At the transition-state theory on rev-vdW-DF2//r2SCAN+rVV10 level, bis(ethylcyclopentadienyl)ruthenium adsorbed on a full inhibitor layer of phenol (bound by phenol + OH* → C6H5O* + H2O; 4.1 per nm²), less one molecule per cell, on amorphous SiO2 with 4.1 OH per nm² (1.45 nm² cell, gas at 10 Pa) (remark: not checked against measurements; one patch of a glass that a learned potential made; the slab has a lower form; with estimated vibrations) shows a log10 of the equilibrium fractional coverage by the intact molecule at 250 °C, ignoring reactions of -7.8.

At the transition-state theory on HSE06-D3(BJ)//r2SCAN+rVV10 level, the reaction O-[C3H9Si]* + HfCpCl3 → O-Hf(C5H5)Cl2* + [C3H9Si]Cl (HfCpCl3 = trichloro(cyclopentadienyl)hafnium) at a full inhibitor layer of (dimethylamino)trimethylsilane (bound by SiMe3(NMe2) + H* → SiC3H9* + C2H7N; 2.5 per nm²) on amorphous HfO2 surface with an OH density of 6.7 nm⁻² (1.19 nm² surface unit cell, gas-phase pressure of 10 Pa) (remark: not checked against measurements; one patch of a glass that a learned potential made; with estimated vibrations) shows a log10 of the net rate per site in s⁻¹ at 150 °C, ignoring competing reactions of -21.2, a log10 of the net rate per site in s⁻¹ at 250 °C, ignoring competing reactions of -17.8 and a log10 of the net rate per site in s⁻¹ at 350 °C, ignoring competing reactions of -15.4.

At the rev-vdW-DF2//r2SCAN+rVV10 level, the reaction Si2Cl6 → Si(SiCl3)Cl2* + Cl* at a full inhibitor layer of butanethiol (bound by BuSH → C4H9S* + ½ H2; 6.1 per nm²), less one molecule per cell, on bare W(110) slab (supercell area of 1.48 nm²) (remark: not checked against measurements; from a constrained structure, not a true saddle; the reference layer relaxed to a lower form; the top may be a constrained point on the way into the layer) shows a transition-state level, with the zero of energy at the separated reactants of 0.58 eV, an activation energy E_a referenced to the adsorbed state of 1.04 eV and an inhibitor-induced shift in transition-state energy (inhibited minus uninhibited surface, each at its best site) of 1.15 eV.

At the transition-state theory on optB88-vdW//r2SCAN+rVV10 level, the reaction Mo(CO)6 → Mo(CO)5* + CO on TiN(111), with a full layer of NH in the places of the next N (0.93 nm² cell, gas at 10 Pa) (remark: r2SCAN+rVV10 missed its lab check on sticking probabilities; a lower path may exist) shows a log10 of the net rate per site in s⁻¹ at 150 °C, ignoring competing reactions of -7.7, a log10 of the net rate per site in s⁻¹ at 250 °C, ignoring competing reactions of -6.0, a log10 of the net rate per site in s⁻¹ at 350 °C, ignoring competing reactions of -4.9 and a log10 of the net rate per site in s⁻¹ at 450 °C, ignoring competing reactions of -4.0.

At the HSE06-D3(BJ)//r2SCAN+rVV10 level, MoO2Cl2 adsorbed on a full inhibitor layer of aniline (bound by aniline + OH* → C6H6N* + H2O; 3.6 per nm²) on wurtzite CoO(0001) with 5.7 bridging OH per nm² (a model of cobalt's native oxide) (1.40 nm² cell) (remark: not checked against measurements; includes a rearrangement of the surface) shows a molecular adsorption energy, E(surface + molecule) − E(surface) − E(molecule) of -1.93 eV.

According to optB88-vdW//r2SCAN+rVV10, the reaction Ru(tmm)(CO)3 → Ru(tmm)(CO)2* + CO* (Ru(tmm)(CO)3 = tricarbonyl(trimethylenemethane)ruthenium) at a full inhibitor layer of 1,2-ethanedithiol (bound by ethanedithiol → C2H5S2* + ½ H2; 3.2 per nm²) on bare Ru(0001) slab (supercell area of 1.57 nm²) (remark: not checked against measurements; from a constrained structure, not a true saddle; the inhibitors move aside, over an unknown barrier; the top may be a constrained point on the way into the layer) has a transition-state level, with the zero of energy at the separated reactants of -0.20 eV and an inhibitor-induced shift in transition-state energy (inhibited minus uninhibited surface, each at its best site) of 2.95 eV.

At the transition-state theory on optB88-vdW//r2SCAN+rVV10 level, the reaction Mo(CO)6 → Mo(CO)5* + CO* at a full inhibitor layer of butyltrihydroxysilane (bound by Si(nBu)(OH)3 → SiC4H11O3* + ½ H2; 5.2 per nm²) on bare Mo(110) slab (1.54 nm² surface unit cell, gas-phase pressure of 10 Pa) (remark: not checked against measurements; an inhibitor lifts off the surface, over an unknown barrier; from a constrained structure, not a true saddle; includes a rearrangement of the surface; other bonds change too; the inhibitors move aside, over an unknown barrier; the reference layer relaxed to a lower form; with estimated vibrations) shows a log10(k/s⁻¹) from the adsorbed state at 250 °C of -58.3.

According to optB88-vdW//r2SCAN+rVV10, the reaction Ru(tmm)(CO)3 → C7H5O3Ru* + H* (by C-H scission; Ru(tmm)(CO)3 = tricarbonyl(trimethylenemethane)ruthenium) on bare Cu(110) slab (supercell area of 1.08 nm²) (remark: r2SCAN+rVV10 missed its lab check on barriers; a higher saddle may lie on the way) has a transition-state level, with the zero of energy at the separated reactants of -0.90 eV.

At the transition-state theory on r2SCAN+rVV10 level, the reaction Hf(MeCp)2Me2 → Hf(MeCp)Me2* + MeCp* (Hf(MeCp)2Me2 = dimethylbis(methylcyclopentadienyl)hafnium) on bare Co(0001) (1.47 nm² cell, gas at 10 Pa) (remark: this method missed its lab check on sticking probabilities; crowded by its periodic images; from a constrained structure, not a true saddle; with estimated vibrations) shows a log10 of the net rate per site in s⁻¹ at 150 °C, ignoring competing reactions of -1.4, a log10 of the net rate per site in s⁻¹ at 250 °C, ignoring competing reactions of 0.7, a log10 of the net rate per site in s⁻¹ at 350 °C, ignoring competing reactions of 0.3 and a log10 of the net rate per site in s⁻¹ at 450 °C, ignoring competing reactions of -0.1.

According to transition-state theory on r2SCAN+rVV10, MoO2Cl2 adsorbed on a full inhibitor layer of pinacolborane (bound by HBpin + H* → BC6H12O2* + H2; 2.7 per nm²), less one molecule per cell, on amorphous Al2O3 with 7.2 OH per nm² (1.11 nm² cell, gas at 10 Pa) (remark: not checked against measurements; one patch of a glass that a learned potential made; the slab has a lower form; with estimated vibrations) has a log10 of the equilibrium fractional coverage by the intact molecule at 400 °C, ignoring reactions of -3.3.

According to transition-state theory on HSE06-D3(BJ)//r2SCAN+rVV10, MoO2Cl2 adsorbed on a full inhibitor layer of octylphosphonic acid (bound by OctPO3H2 + NH2* → PC8H18O3* + NH3; 4.3 per nm²) on amorphous Si3N4 with 4.3 NH2 and 4.3 NH per nm² (1.16 nm² cell, gas at 10 Pa) (remark: not checked against measurements; one patch of a glass that a learned potential made; the slab has a lower form; with estimated vibrations) has a log10 of the equilibrium fractional coverage by the intact molecule at 400 °C, ignoring reactions of -10.0.

At the r2SCAN+rVV10 level, the reaction O-H* + Ru(tmm)(CO)3 → O-Ru(CO)3(tmm·H)* (Ru(tmm)(CO)3 = tricarbonyl(trimethylenemethane)ruthenium) at a full inhibitor layer of aniline (bound by aniline + OH* → C6H6N* + H2O; 4.3 per nm²), less one molecule per cell, on amorphous InGaZnO4 surface with an OH density of 6.9 nm⁻² (supercell area of 1.16 nm²) (remark: not checked against measurements; one patch of a glass that a learned potential made; other bonds change too; the slab has a lower form) shows a ΔE_rxn (separated reactants → adsorbed products) of 0.28 eV.